formula	symmetry	case	functional	remark	result
BaPo	Fm-3m	-	r2SCAN's bands fitted to HSE06's (with spin-orbit coupling)	-	band gap of the bands used, in HSE06 with spin-orbit coupling 1.30 eV
PdTe5	P2/m	-	r2SCAN, for the best-conducting or the mean polarisation	above a zero of ε1 at 6.12 eV that is too damped to count	energy of the lowest plasmon for the best-conducting or the mean polarisation 17.15 eV
In2GeS	I-42d, #122	-	HSE06	-	theoretical band gap 0.69 eV
YWN2	P-1	temperature: 300, grain: 20	r2SCAN	without scattering by electrons	lattice thermal conductivity in its best direction at 300 K by the Boltzmann equation in r2SCAN 15.06 W/(m K); mean lattice thermal conductivity with one isotope of each element at 300 K by the Boltzmann equation in r2SCAN 13.56 W/(m K); lattice thermal conductivity along a at 300 K by the Boltzmann equation in r2SCAN 15.03 W/(m K); lattice thermal conductivity along b at 300 K by the Boltzmann equation in r2SCAN 13.99 W/(m K); lattice thermal conductivity along c at 300 K by the Boltzmann equation in r2SCAN 12.11 W/(m K)